DFT results

Compound, Case, Functional, Remark, "Forward-switching intrinsic Ec, from the steepest gradient of the energy–polarization path [MV/cm]", "Ec,int from the path's maximum slope, backward direction [MV/cm]"
Hf0.25Zr0.75O2 (polar orthorhombic Pca2₁) doped with Ca on 3.12% of the cation sublattice and charge-balanced by vacancies on 1.56% of O sites, "no applied stress, one quasirandom Zr24Hf7CaO63 supercell, single-domain homogeneous reversal, Pbcm-mediated, O crossing from one side of the cation planes to the other", DFT-r2SCAN, the same calculation in r2SCAN+rVV10 missed its lab check; real films switch at far lower fields, 16.1, 16.3
ZrO2 (Pca2₁) doped with Ce at 6.25% of the cation sublattice, "(001) film, +3% biaxial strain, Zr30Ce2O64 SQS cell, homogeneous polarization switching via Pbcm with O crossing the cation planes", DFT (LDA), the same calculation in r2SCAN+rVV10 missed its lab check; real films switch at far lower fields, 12.5, 12.4
"HfO2 (polar orthorhombic, No. 29) doped with Sc and V on 6.25% and 6.25% of the cation sites respectively", "σ = 0, Hf28Sc2V2O64 SQS (one configuration), homogeneous P reversal through P4_2/nmc", DFT-PBEsol, the same calculation in r2SCAN+rVV10 missed its lab check; the tetragonal structure is distorted; real films switch at far lower fields, 11.1, 12.2
polar o-phase (Pca21) ZrO2 containing uncompensated O vacancies at a site concentration of 1.56%, "(001) film, -2% biaxial strain, Zr32O63 supercell, uniform switching with O crossing the cation planes via Pbcm", DFT (LDA), the same calculation in r2SCAN+rVV10 missed its lab check; real films switch at far lower fields, 16.8, 17.0
"Hf0.5Zr0.5O2 (polar orthorhombic, No. 29) doped with Ca and Ta on 6.25% and 12.5% of the cation sites respectively", "σ = 0, Hf13Zr13Ta4Ca2O64 SQS (one configuration), homogeneous P reversal through P4_2/nmc", DFT-PBEsol, the same calculation in r2SCAN+rVV10 missed its lab check; the tetragonal structure is distorted; real films switch at far lower fields, 12.5, 11.5
wurtzite GaN co-doped with Be (25% of cation sites) and Hf (25% of cation sites), "cell relaxed to zero stress, single Ga24Be12Hf12N48 SQS, all units switched together via the layered hexagonal phase", DFT-PBEsol, the same calculation in r2SCAN+rVV10 missed its lab check; real films switch at far lower fields, 22.4, 19.0
ZrO2 (polar orthorhombic Pca2₁) doped with La on 6.25% of the cation sublattice and charge-balanced by vacancies on 1.56% of O sites, "biaxially strained (+1%) (001) film, single Zr30La2O63 SQS, coherent polarization reversal by exchange of the polar and nonpolar spacer layers", r2SCAN+rVV10, this method missed its lab check; real films switch at far lower fields, 8.4, 18.0
HfO2 (Pca2₁) doped with Ce at 12.5% of the cation sublattice, "biaxially strained (0%) (001) film, single Hf28Ce4O64 SQS, coherent polarization reversal by exchange of the polar and nonpolar spacer layers", DFT-r2SCAN, the same calculation in r2SCAN+rVV10 missed its lab check; real films switch at far lower fields, 13.6, 13.1
HfO2 (polar orthorhombic Pca2₁) doped with Gd on 12.5% of the cation sublattice and charge-balanced by vacancies on 3.12% of O sites, "biaxially strained (0%) (001) film, single Hf28Gd4O62 SQS, coherent polarization reversal by exchange of the polar and nonpolar spacer layers", DFT-r2SCAN, the same calculation in r2SCAN+rVV10 missed its lab check; real films switch at far lower fields, 9.7, 2.3
Hf0.25Zr0.75O2 (Pca2₁) doped with Si at 3.12% of the cation sublattice, "no applied stress, one quasirandom Zr24Hf7SiO64 supercell, single-domain homogeneous reversal, Pbcm-mediated, O crossing from one side of the cation planes to the other", DFT-r2SCAN, the same calculation in r2SCAN+rVV10 missed its lab check; real films switch at far lower fields, 17.7, 17.8
"Hf0.5Zr0.5O2 (polar orthorhombic, No. 29) doped with Ge and Ce on 3.12% and 3.12% of the cation sites respectively", "σ = 0, Hf15Zr15GeCeO64 SQS (one configuration), homogeneous P reversal through P4_2/nmc", DFT-r2SCAN, the same calculation in r2SCAN+rVV10 missed its lab check; real films switch at far lower fields, 10.6, 9.2
wurtzite AlN co-doped with Mg (8.33% of cation sites) and Hf (8.33% of cation sites), "Al40Mg4Hf4N48 SQS (one configuration), (0001) film strained biaxially by -3%, homogeneous +P to -P or reverse switching through the layered hexagonal structure", DFT (LDA), the same calculation in r2SCAN+rVV10 missed its lab check; real films switch at far lower fields, 42.7, 42.0
wurtzite Al0.75Sc0.25N with Ti on 8.33% of the cation sites and C on 8.33% of the anion sites, "stress-free, one quasi-random Al32Sc12Ti4C4N44 cell, uniform polarization reversal through the layered hexagonal structure", DFT-PBEsol, the same calculation in r2SCAN+rVV10 missed its lab check; real films switch at far lower fields, 9.2, 6.4
wurtzite AlN with Zn on 16.7% of the cation sites and Ti on 16.7% of the cation sites, "(0001) film at +3% biaxial strain, one quasi-random Al32Zn8Ti8N48 cell, uniform polarization reversal through the layered hexagonal structure", DFT-PBEsol, the same calculation in r2SCAN+rVV10 missed its lab check; real films switch at far lower fields, 12.8, 12.4
polar orthorhombic (Pca21) Hf0.5Zr0.5O2 with Zn on 3.12% of the cation sites and compensating vacancies on 1.56% of the O sites, "(001) film at 0% biaxial strain, one quasi-random Zr16Hf15ZnO63 cell, uniform polarization reversal through the tetragonal structure", DFT (LDA), the same calculation in r2SCAN+rVV10 missed its lab check; real films switch at far lower fields, 10.4, 9.7
Lu-doped wurtzite GaN with Lu on 33.3% of cation sites, "Ga32Lu16N48 SQS (one configuration), (0001) film strained biaxially by -3%, homogeneous +P to -P or reverse switching through the layered hexagonal structure", DFT (LDA), the same calculation in r2SCAN+rVV10 missed its lab check; real films switch at far lower fields, 45.3, 49.3
"HfO2 (polar orthorhombic, No. 29) doped with Al and W on 6.25% and 3.12% of the cation sites respectively", "σ = 0, Hf29Al2WO64 SQS (one configuration), homogeneous P reversal through P4_2/nmc", r2SCAN+rVV10, this method missed its lab check; the tetragonal structure is distorted; real films switch at far lower fields, 11.1, 11.7
"polar orthorhombic Hf0.5Zr0.5O2 (Pca2₁) with N on 3.12% of anion sites, charge-compensated by vacancies on 1.56% of O sites", "biaxially strained (-2%) (111) film, single Hf16Zr16O61N2 SQS, coherent polarization reversal by exchange of the polar and nonpolar spacer layers", DFT-PBEsol, the same calculation in r2SCAN+rVV10 missed its lab check; real films switch at far lower fields, 9.2, 6.1
"HfO2:(Y,H) in the polar Pca2₁ phase, 6.25% cation-site Y and 3.12% anion-site H", "no applied stress, one quasirandom Hf30Y2O62H2 supercell, single-domain homogeneous reversal, Pbcm-mediated, O crossing from one side of the cation planes to the other", DFT (LDA), the same calculation in r2SCAN+rVV10 missed its lab check; real films switch at far lower fields, 20.6, 20.7
wurtzite AlN co-doped with Ca (16.7% of cation sites) and Hf (16.7% of cation sites), "Al32Ca8Hf8N48 SQS (one configuration), (0001) film strained biaxially by -2%, homogeneous +P to -P or reverse switching through the layered hexagonal structure", DFT-PBEsol, the same calculation in r2SCAN+rVV10 missed its lab check; real films switch at far lower fields, 35.3, 34.3
"Hf0.5Zr0.5O2 (polar orthorhombic, No. 29) doped with La and W on 6.25% and 3.12% of the cation sites respectively", "σ = 0, Zr15Hf14La2WO64 SQS (one configuration), homogeneous P reversal through P4_2/nmc", DFT-PBEsol, the same calculation in r2SCAN+rVV10 missed its lab check; real films switch at far lower fields, 9.4, 11.2
"HfO2 (polar orthorhombic, No. 29) doped with Al and Ta on 6.25% and 6.25% of the cation sites respectively", "(001)-oriented film at -2% epitaxial strain, biaxial, one Hf28Al2Ta2O64 special quasirandom structure, uniform switching through the t-phase", DFT-r2SCAN, the same calculation in r2SCAN+rVV10 missed its lab check; real films switch at far lower fields, 19.8, 18.3
wurtzite AlN co-doped with Mg (8.33% of cation sites) and Ti (8.33% of cation sites), "Al40Mg4Ti4N48 SQS (one configuration), (0001) film strained biaxially by +3%, homogeneous +P to -P or reverse switching through the layered hexagonal structure", r2SCAN+rVV10, this method missed its lab check; real films switch at far lower fields, 15.4, 14.5
Hf0.75Zr0.25O2 (polar orthorhombic Pca2₁) doped with Sr on 3.12% of the cation sublattice and charge-balanced by vacancies on 1.56% of O sites, "σ = 0, Hf23Zr8SrO63 SQS (one configuration), homogeneous P reversal through P4_2/nmc", DFT-PBEsol, the same calculation in r2SCAN+rVV10 missed its lab check; real films switch at far lower fields, 13.1, 9.8
polar orthorhombic (Pca21) ZrO2 with Mg on 3.12% of the cation sites and Mo on 3.12% of the cation sites, "stress-free, one quasi-random Zr30MgMoO64 cell, uniform polarization reversal through the tetragonal structure", DFT-r2SCAN, the same calculation in r2SCAN+rVV10 missed its lab check; real films switch at far lower fields, 7.1, 6.7
ZrO2 (Pca2₁) doped with Ti at 12.5% of the cation sublattice, "biaxially strained (0%) (001) film, single Zr28Ti4O64 SQS, coherent polarization reversal by exchange of the polar and nonpolar spacer layers", r2SCAN+rVV10, this method missed its lab check; real films switch at far lower fields, 7.5, 6.6
Sn-doped wurtzite ZnO with Sn on 2.08% of cation sites and charge-compensating vacancies on 2.08% of cation sites, "cell relaxed to zero stress, single Zn46SnO48 SQS, all units switched together via the layered hexagonal phase", r2SCAN+rVV10, this method missed its lab check; real films switch at far lower fields, 12.7, 12.5
Al-doped wurtzite Zn0.67Mg0.33O with Al on 4.17% of cation sites and charge-compensating vacancies on 2.08% of cation sites, "cell relaxed to zero stress, single Zn29Mg16Al2O48 SQS, all units switched together via the layered hexagonal phase", r2SCAN+rVV10, this method missed its lab check; real films switch at far lower fields, 11.2, 9.6
HfO2 (polar orthorhombic Pca2₁) doped with Sc on 6.25% of the cation sublattice and charge-balanced by vacancies on 1.56% of O sites, "(111) film, +1% biaxial strain, Hf30Sc2O63 SQS cell, homogeneous polarization switching via Pbcm with O crossing the cation planes", r2SCAN+rVV10, this method missed its lab check; real films switch at far lower fields, 19.2, 18.7
Gd-doped wurtzite GaN with Gd on 33.3% of cation sites, "Ga32Gd16N48 SQS (one configuration), (0001) film strained biaxially by -2%, homogeneous +P to -P or reverse switching through the layered hexagonal structure", r2SCAN+rVV10, this method missed its lab check; real films switch at far lower fields, 38.0, 37.6
polar orthorhombic (Pca21) ZrO2 with Ge on 3.12% of the cation sites and Ce on 3.12% of the cation sites, "stress-free, one quasi-random Zr30GeCeO64 cell, uniform polarization reversal with oxygen crossing the cation planes, through Pbcm", r2SCAN+rVV10, this method missed its lab check; real films switch at far lower fields, 14.2, 14.3
"polar orthorhombic HfO2 (Pca2₁) with N on 3.12% of anion sites, charge-compensated by vacancies on 1.56% of O sites", "(111)-oriented film under +2% in-plane biaxial strain, Hf32O61N2 cell, homogeneous polarization reversal in which the polar layers become spacers and the spacers become polar", DFT (LDA), the same calculation in r2SCAN+rVV10 missed its lab check; another path to the same state is lower; real films switch at far lower fields, 19.2, 17.3